Computed values

1. F-43m ScNiBi(110) on P-4m2 Ga2AsP(112) [zincblende (110)]: r²SCAN+rVV10 with HSE06 band edges valence band offset ΔE$_v$ (positive if lower in Ga$_2$AsP) 0.80 eV, conduction band offset ΔE$_c$ (positive if lower in Ga$_2$AsP) -0.75 eV
2. Pt$_3$Si(10-1)/MgS(100) interface: r²SCAN+rVV10 (remark: this method failed a lab check: work of separation) ideal work of separation (W$_{sep}$) 0.89 J/m^2